{"compound": "amorphous InGaZnO₄ with a low mass density of 4.75 g cm⁻³", "system": "O atom (neighbours Ga at 1.87 Å (which has 4 O), In at 2.11 Å (4 O), In at 2.12 Å (5 O); 3.29 Å from the defect) at an O vacancy (charge 0; the missing O was bonded to 3 In and 1 Ga; nearest metals In at 1.6 Å, In at 2.2 Å, In at 2.5 Å, Ga at 2.6 Å and Zn at 3.4 Å), 1 eV broadening, energy scale calibrated to ZnO's measured peak", "method": "LAK with a full core hole on r2SCAN geometries", "remark": "not checked against measurements; a learned potential made the glass", "O K-edge absorption cross section at the 1st of 3 peaks [Mb]": 1.05, "oxygen K-edge photoabsorption cross section at peak 2 of 3 [Mb]": 0.52, "peak absorption cross section σ_peak at the oxygen K edge (3rd peak out of 3) [Mb]": 0.54}
{"compound": "amorphous ternary oxide containing indium and zinc in a mole ratio of 2 to 1", "system": "O atom (neighbours In at 2.07 Å (which has 4 O), In at 2.15 Å (6 O), In at 2.24 Å (6 O), In at 2.30 Å (6 O)), defect-free, quenched sample 3, 1 eV broadening, energy scale calibrated to ZnO's measured peak", "method": "LAK with a full core hole on r2SCAN geometries", "remark": "not checked against measurements; a learned potential made the glass", "O K-edge absorption cross section at the 1st of 3 peaks [Mb]": 1.25, "oxygen K-edge photoabsorption cross section at peak 2 of 3 [Mb]": 0.62, "peak absorption cross section σ_peak at the oxygen K edge (3rd peak out of 3) [Mb]": 0.52}
{"compound": "amorphous multicomponent oxide with In, Ga and Zn cations in a mole ratio of 1:4:1", "system": "O atom (neighbours Ga at 1.82 Å (which has 4 O), Ga at 1.98 Å (5 O), In at 2.22 Å (5 O)), defect-free, quenched sample 7, 1 eV broadening, energy scale calibrated to ZnO's measured peak", "method": "r2SCAN with half a core hole", "remark": "not checked against measurements; a learned potential made the glass", "O K-edge absorption cross section at the 1st of 3 peaks [Mb]": 1.06, "oxygen K-edge photoabsorption cross section at peak 2 of 3 [Mb]": 0.89, "peak absorption cross section σ_peak at the oxygen K edge (3rd peak out of 3) [Mb]": 0.57}
{"compound": "amorphous ternary oxide containing indium and zinc in a mole ratio of 5 to 1", "system": "O atom (neighbours Zn at 1.94 Å (which has 4 O), In at 2.02 Å (6 O), In at 2.08 Å (6 O)), defect-free, quenched sample 3, 1 eV broadening, energy scale calibrated to ZnO's measured peak", "method": "r2SCAN with half a core hole", "remark": "not checked against measurements; a learned potential made the glass", "O K-edge absorption cross section at the 1st of 3 peaks [Mb]": 0.87, "oxygen K-edge photoabsorption cross section at peak 2 of 3 [Mb]": 0.87, "peak absorption cross section σ_peak at the oxygen K edge (3rd peak out of 3) [Mb]": 0.45}
{"compound": "amorphous Ga2O3", "system": "O atom (neighbours Ga at 1.88 Å (which has 4 O), Ga at 1.90 Å (4 O), Ga at 1.94 Å (4 O); 2.56 Å from the defect) at an O vacancy (charge 0; the missing O was bonded to 3 Ga; nearest metals Ga at 1.4 Å, Ga at 1.8 Å, Ga at 2.2 Å, Ga at 2.8 Å and Ga at 3.0 Å), 1 eV broadening, energy scale calibrated to ZnO's measured peak", "method": "r2SCAN with half a core hole", "remark": "not checked against measurements; a learned potential made the glass", "O K-edge absorption cross section at the 1st of 3 peaks [Mb]": 1.39, "oxygen K-edge photoabsorption cross section at peak 2 of 3 [Mb]": 0.97, "peak absorption cross section σ_peak at the oxygen K edge (3rd peak out of 3) [Mb]": 0.66}
{"compound": "amorphous In-Ga-Zn oxide (In:Ga:Zn = 3:2:1)", "system": "O atom (neighbours Ga at 1.91 Å (which has 5 O), Zn at 1.97 Å (4 O), Ga at 1.98 Å (4 O), In at 2.23 Å (6 O); 2.34 Å from the defect) at an O vacancy (charge 0; the missing O was bonded to 1 In, 2 Ga and 1 Zn; nearest metals In at 1.6 Å, Ga at 1.6 Å, Ga at 2.7 Å, Zn at 3.1 Å and Ga at 3.2 Å), 1 eV broadening, energy scale calibrated to ZnO's measured peak", "method": "r2SCAN with a full core hole", "remark": "not checked against measurements; a learned potential made the glass; the structure isn't a minimum in HSE06", "O K-edge absorption cross section at the 1st of 3 peaks [Mb]": 1.22, "oxygen K-edge photoabsorption cross section at peak 2 of 3 [Mb]": 0.75, "peak absorption cross section σ_peak at the oxygen K edge (3rd peak out of 3) [Mb]": 0.84}
{"compound": "amorphous multicomponent oxide with In, Ga and Zn cations in a mole ratio of 1:1:2", "system": "O atom (neighbours Ga at 1.94 Å (which has 4 O), Zn at 2.00 Å (4 O), Zn at 2.02 Å (3 O), Zn at 2.04 Å (4 O); 2.5 Å from the defect) at an O vacancy (charge 0; the missing O was bonded to 2 In and 2 Zn; nearest metals Zn at 1.6 Å, In at 1.9 Å, In at 2.4 Å, Zn at 2.6 Å and Ga at 3.3 Å), 1 eV broadening, energy scale calibrated to ZnO's measured peak", "method": "r2SCAN with half a core hole", "remark": "not checked against measurements; a learned potential made the glass", "O K-edge absorption cross section at the 1st of 3 peaks [Mb]": 1.32, "oxygen K-edge photoabsorption cross section at peak 2 of 3 [Mb]": 1.15, "peak absorption cross section σ_peak at the oxygen K edge (3rd peak out of 3) [Mb]": 0.53}
{"compound": "amorphous ternary oxide containing gallium and zinc in a mole ratio of 2 to 1", "system": "O atom (neighbours Ga at 1.82 Å (which has 4 O), Ga at 1.84 Å (4 O), Zn at 2.05 Å (4 O)), defect-free, quenched sample 4, 1 eV broadening, energy scale calibrated to ZnO's measured peak", "method": "LAK with a full core hole on r2SCAN geometries", "remark": "not checked against measurements; a learned potential made the glass", "O K-edge absorption cross section at the 1st of 3 peaks [Mb]": 1.05, "oxygen K-edge photoabsorption cross section at peak 2 of 3 [Mb]": 0.92, "peak absorption cross section σ_peak at the oxygen K edge (3rd peak out of 3) [Mb]": 0.37}
{"compound": "amorphous Ga-Zn oxide (Ga:Zn = 1:1)", "system": "O atom (neighbours Ga at 1.87 Å (which has 4 O), Ga at 1.90 Å (5 O), Zn at 1.96 Å (4 O)), defect-free, quenched sample 2, 1 eV broadening, energy scale calibrated to ZnO's measured peak", "method": "r2SCAN with half a core hole", "remark": "not checked against measurements; a learned potential made the glass", "O K-edge absorption cross section at the 1st of 3 peaks [Mb]": 1.17, "oxygen K-edge photoabsorption cross section at peak 2 of 3 [Mb]": 1.10, "peak absorption cross section σ_peak at the oxygen K edge (3rd peak out of 3) [Mb]": 0.73}
{"compound": "amorphous In-Ga oxide (In:Ga = 1:5)", "system": "O atom (neighbours Ga at 1.85 Å (which has 4 O), Ga at 1.91 Å (5 O), Ga at 1.97 Å (4 O)), defect-free, quenched sample 2, 1 eV broadening, energy scale calibrated to ZnO's measured peak", "method": "r2SCAN with half a core hole", "remark": "not checked against measurements; a learned potential made the glass", "O K-edge absorption cross section at the 1st of 3 peaks [Mb]": 1.37, "oxygen K-edge photoabsorption cross section at peak 2 of 3 [Mb]": 0.49, "peak absorption cross section σ_peak at the oxygen K edge (3rd peak out of 3) [Mb]": 0.46}
{"compound": "amorphous ternary oxide containing indium and gallium in a mole ratio of 2 to 1", "system": "O atom (neighbours Ga at 1.87 Å (which has 4 O), Ga at 1.92 Å (5 O), In at 2.10 Å (6 O); 2.48 Å from the defect) at an O vacancy (charge +2; the missing O was bonded to 1 In and 2 Ga; nearest metals Ga at 2.1 Å, In at 2.2 Å, Ga at 2.6 Å, Ga at 2.8 Å and In at 3.6 Å), 1 eV broadening, energy scale calibrated to ZnO's measured peak", "method": "LAK with a full core hole on r2SCAN geometries", "remark": "not checked against measurements; a learned potential made the glass; includes a lasting rearrangement of the glass", "O K-edge absorption cross section at the 1st of 3 peaks [Mb]": 1.34, "oxygen K-edge photoabsorption cross section at peak 2 of 3 [Mb]": 0.63, "peak absorption cross section σ_peak at the oxygen K edge (3rd peak out of 3) [Mb]": 0.57}
{"compound": "amorphous multicomponent oxide with In, Ga and Zn cations in a mole ratio of 2:2:1", "system": "O atom (neighbours In at 2.02 Å (which has 5 O), In at 2.11 Å (6 O), In at 2.15 Å (6 O)), defect-free, quenched sample 8, 1 eV broadening, energy scale calibrated to ZnO's measured peak", "method": "r2SCAN with a full core hole", "remark": "not checked against measurements; a learned potential made the glass", "O K-edge absorption cross section at the 1st of 3 peaks [Mb]": 1.03, "oxygen K-edge photoabsorption cross section at peak 2 of 3 [Mb]": 0.74, "peak absorption cross section σ_peak at the oxygen K edge (3rd peak out of 3) [Mb]": 0.41}
{"compound": "amorphous Ga-Zn oxide (Ga:Zn = 5:1)", "system": "O atom (neighbours Ga at 1.82 Å (which has 4 O), Zn at 1.91 Å (4 O), Ga at 1.92 Å (5 O)), defect-free, quenched sample 4, 1 eV broadening, energy scale calibrated to ZnO's measured peak", "method": "LAK with a full core hole on r2SCAN geometries", "remark": "not checked against measurements; a learned potential made the glass", "O K-edge absorption cross section at the 1st of 4 peaks [Mb]": 1.09, "oxygen K-edge photoabsorption cross section at peak 2 of 4 [Mb]": 0.81, "peak absorption cross section σ_peak at the oxygen K edge (3rd peak out of 4) [Mb]": 0.63, "peak absorption cross section σ_peak at the oxygen K edge (4th peak out of 4) [Mb]": 0.42}
{"compound": "amorphous ternary oxide containing indium and zinc in a mole ratio of 1 to 5", "system": "O atom (of a hydroxyl; neighbours Zn at 2.01 Å (which has 4 O), Zn at 2.10 Å (4 O), In at 2.15 Å (5 O); H at 0.997 Å; 1.0 Å from the defect) at interstitial H (charge +1; as a hydroxyl; nearest metals Zn at 2.4 Å, Zn at 2.4 Å, Zn at 2.5 Å, Zn at 2.6 Å and Zn at 2.7 Å), 1 eV broadening, energy scale calibrated to ZnO's measured peak", "method": "r2SCAN with a full core hole", "remark": "not checked against measurements; a learned potential made the glass; includes a lasting rearrangement of the glass", "O K-edge absorption cross section at the 1st of 4 peaks [Mb]": 1.03, "oxygen K-edge photoabsorption cross section at peak 2 of 4 [Mb]": 1.08, "peak absorption cross section σ_peak at the oxygen K edge (3rd peak out of 4) [Mb]": 1.22, "peak absorption cross section σ_peak at the oxygen K edge (4th peak out of 4) [Mb]": 0.43}
{"compound": "amorphous ternary oxide containing indium and gallium in a mole ratio of 1 to 2", "system": "O atom (neighbours Ga at 1.83 Å (which has 5 O), Ga at 1.90 Å (5 O), In at 2.23 Å (6 O)), defect-free, quenched sample 8, 1 eV broadening, energy scale calibrated to ZnO's measured peak", "method": "LAK with a full core hole on r2SCAN geometries", "remark": "not checked against measurements; a learned potential made the glass", "O K-edge absorption cross section at the 1st of 3 peaks [Mb]": 0.83, "oxygen K-edge photoabsorption cross section at peak 2 of 3 [Mb]": 1.03, "peak absorption cross section σ_peak at the oxygen K edge (3rd peak out of 3) [Mb]": 0.91}
{"compound": "amorphous ternary oxide containing gallium and zinc in a mole ratio of 1 to 2", "system": "O atom (of a hydroxyl; neighbours Ga at 1.90 Å (which has 4 O), Zn at 2.04 Å (4 O), Zn at 2.26 Å (5 O); H at 1.011 Å; 1.01 Å from the defect) at interstitial H (charge +1; as a hydroxyl; nearest metals Zn at 2.3 Å, Zn at 2.5 Å, Ga at 2.6 Å, Zn at 2.8 Å and Zn at 2.9 Å), 1 eV broadening, energy scale calibrated to ZnO's measured peak", "method": "r2SCAN with half a core hole", "remark": "not checked against measurements; a learned potential made the glass", "O K-edge absorption cross section at the 1st of 3 peaks [Mb]": 0.91, "oxygen K-edge photoabsorption cross section at peak 2 of 3 [Mb]": 1.30, "peak absorption cross section σ_peak at the oxygen K edge (3rd peak out of 3) [Mb]": 0.48}